When RbLa2Au4 [I4/mmm] is calculated with r2SCAN, the density is 9.69 g/cm³, the cohesive energy is 3.89 eV/atom and the states at Fermi level is 0.478 per eV per atom.

When Ni6Cu3GaSi2 [P-3m1] is calculated with r2SCAN, the density is 8.45 g/cm³, the energy above competing phases is 61 meV/atom, the cohesive energy is 4.61 eV/atom and the states at Fermi level is 0.47 per eV per atom.

We ran PBEsol on TiTaAuN [P-3m1] and found that its density is 13.35 g/cm³, its energy above competing phases is 59 meV/atom and its states at Fermi level is 0.73 per eV per atom.

When Sr4PbO6 [R-3c] is calculated with r2SCAN, the density is 6.15 g/cm³, the energy above competing phases is 36 meV/atom and the cohesive energy is 4.95 eV/atom.

When Mo13C10 [Immm] is calculated with r2SCAN, the density is 8.89 g/cm³, the energy above competing phases is 129 meV/atom, the cohesive energy is 6.50 eV/atom and the states at Fermi level is 0.33 per eV per atom.

We ran r2SCAN on AgV2F7 [P-1] and found that its density is 3.86 g/cm³, its energy above competing phases is 31 meV/atom and its cohesive energy is 4.69 eV/atom.

We ran r2SCAN+rVV10 on SrAl2Si4S12 [P4/mcc] and found that its density is 2.23 g/cm³, its energy above competing phases is 30 meV/atom and its cohesive energy is 4.53 eV/atom.

When Tm6Ta5C11 [P2/m] is calculated with r2SCAN, the density is 11.88 g/cm³, the energy above competing phases is 14 meV/atom and the states at Fermi level is 0.18 per eV per atom.

We ran r2SCAN+rVV10 on Sr2Mg2CuAs3 [P63/mmc] and found that its density is 4.50 g/cm³, its energy above competing phases is 8 meV/atom and its cohesive energy is 3.68 eV/atom.

We ran r2SCAN+rVV10 on silicon ditelluride [I41/a] and found that its density is 3.91 g/cm³, its energy above competing phases is 65 meV/atom and its cohesive energy is 3.29 eV/atom. When SiTe2 (CdI2 type, P-3m1) is measured, the density is 4.39 g/cm³ (pycnometry).

When BeAl2SiN4 [Pc] is calculated with r2SCAN, the density is 3.27 g/cm³, the energy above competing phases is 20 meV/atom and the cohesive energy is 5.85 eV/atom.

When 3R-TaS2 [R3m] is calculated with vdW-DF-cx, the density is 7.14 g/cm³, the energy above competing phases is 0 meV/atom and the states at Fermi level is 0.78 per eV per atom. Measurements on TaS2 (trigonal) find a density of 7.1 g/cm³ (powder, pyknometric).

When Y2Se3 [Ia-3] is calculated with r2SCAN, the density is 4.73 g/cm³, the energy above competing phases is 17 meV/atom and the cohesive energy is 5.35 eV/atom. Measurements on Y2Se3 (Fddd) find a density of 5.13 g/cm³.

We ran r2SCAN on Sr2Pd3H9 [P4/mmm] and found that its density is 5.50 g/cm³, its energy above competing phases is 48 meV/atom, its cohesive energy is 3.02 eV/atom and its states at Fermi level is 0.14 per eV per atom.

We ran SCAN on Ba3SiTe3Se2 [P4212] and found that its density is 5.17 g/cm³.

We ran r2SCAN on Y7In3O2 [Cmmm] and found that its density is 6.07 g/cm³, its energy above competing phases is 48 meV/atom, its cohesive energy is 4.88 eV/atom and its states at Fermi level is 0.49 per eV per atom.

When Cs3SbO4 [Pnma] is calculated with r2SCAN, the density is 4.75 g/cm³, the energy above competing phases is -173 meV/atom and the cohesive energy is 3.71 eV/atom.

When GeF2 [P212121] is calculated with r2SCAN, the density is 3.75 g/cm³, the energy above competing phases is 12 meV/atom and the cohesive energy is 4.05 eV/atom. In experiments on it, the density is 3.64 g/cm³ (orthorhombic, 298 K) and the cohesive energy is 4.19 eV per atom (heats of formation).

We ran r2SCAN+rVV10 on Na2HgTe [Fm-3m] and found that its density is 5.83 g/cm³, its energy above competing phases is 64 meV/atom and its cohesive energy is 2.14 eV/atom.

We ran r2SCAN on ScCoSi [P-62m] and found that its density is 4.93 g/cm³, its energy above competing phases is 87 meV/atom, its cohesive energy is 5.17 eV/atom and its states at Fermi level is 0.28 per eV per atom.

When Li4CaZn [P-6m2] is calculated with r2SCAN, the density is 1.69 g/cm³, the energy above competing phases is 28 meV/atom, the cohesive energy is 1.70 eV/atom and the states at Fermi level is 0.54 per eV per atom.

We ran r2SCAN on CaLaYO4 [Pnma] and found that its density is 5.38 g/cm³, its energy above competing phases is 48 meV/atom and its cohesive energy is 6.64 eV/atom.

We ran r2SCAN on ReCoSi [Pnma] and found that its density is 12.63 g/cm³, its energy above competing phases is 55 meV/atom, its cohesive energy is 5.91 eV/atom and its states at Fermi level is 0.52 per eV per atom.

When Pb2ZrO6 [Pbcn] is calculated with r2SCAN, the density is 8.35 g/cm³, the energy above competing phases is 24 meV/atom and the cohesive energy is 5.02 eV/atom.

We ran r2SCAN on Zn3SiAs2S2 [P-4m2] and found that its density is 4.43 g/cm³, its energy above competing phases is 32 meV/atom and its cohesive energy is 3.19 eV/atom.

When PbCdBr4 [P2/c] is calculated with r2SCAN+rVV10, the density is 5.77 g/cm³, the energy above competing phases is 43 meV/atom and the cohesive energy is 2.74 eV/atom.

We ran r2SCAN on Th2Hf3 [Pbcm] and found that its density is 12.52 g/cm³, its energy above competing phases is 33 meV/atom, its cohesive energy is 6.16 eV/atom and its states at Fermi level is 0.93 per eV per atom.

When NaInS2 [R-3m] is calculated with r2SCAN+rVV10, the density is 4.06 g/cm³, the energy above competing phases is -81 meV/atom and the cohesive energy is 3.60 eV/atom.

When BiTa7V7ReO40 [P1] is calculated with r2SCANh, the density is 4.90 g/cm³.

When SrBi2O4 [P21/m] is calculated with r2SCAN+rVV10, the density is 7.52 g/cm³, the energy above competing phases is 82 meV/atom and the cohesive energy is 4.46 eV/atom. In experiments on SrBi2O4 (C2/m), the density is 7.392 g/cm³ (from XRD lattice parameters).

When La8CoNi3 [Pm] is calculated with r2SCAN+rVV10, the density is 7.11 g/cm³, the energy above competing phases is 10 meV/atom, the cohesive energy is 4.62 eV/atom and the states at Fermi level is 0.91 per eV per atom.

When Cs8Hf2Zr2Ti11GeO35Te [P1] is calculated with r2SCAN, the density is 4.41 g/cm³, the energy above competing phases is 39 meV/atom and the cohesive energy is 6.14 eV/atom.